r²SCAN+rVV10 gives a free-standing (100) film of 5 cation layers cut from antipolar orthorhombic (Pbca) HfO2 (indexed on a 10.0 × 5.2 × 5.0 Å cell, bare) (remark: not checked against measurements; the k-mesh can miss a band edge) an E_vac − E_CBM(bulk) at the surface with the higher vacuum level of 3.05 eV and a bulk-based EA of the surface with the lower E_vac of 2.81 eV.
r²SCAN+rVV10 gives a vacuum-separated Hf0.5Zr0.5O2 (001) slab containing 6 cation layers and constructed from the monoclinic structure (space group P21/c) (alternating Hf and Zr planes, 1 × (2 N substituted for 3 O) per 27 Å² cell on each surface) (remark: not checked against measurements; the k-mesh can miss a band edge) an E_vac − E_CBM(bulk) at the surface with the higher vacuum level of 3.71 eV and a bulk-based EA of the surface with the lower E_vac of 3.63 eV.